Computed values

At the PBEsol on rescaled r2SCAN geometries level, the interstitial-interstitial C–O complex in Mo (Im-3m) (108-site supercell, pair separation 2.90 Å, 1 common host neighbor, C coordinated by 6 Mo and O by 5 Mo) (remark: not checked against measurements; the interaction reaches far, so further shells and periodic images may matter) shows a binding energy (positive for attraction) of 0.459 eV.

At the r2SCAN meta-GGA level, the Si_Ru + C_i defect complex in Ru (P6_3/mmc) (supercell: 96 sites, separation: 2.05 Å, shared host neighbors: none, Ru neighbors of C: 5) (remark: not checked against measurements; the interaction reaches far, so further shells and periodic images may matter) shows a binding energy (positive for attraction) of -0.187 eV.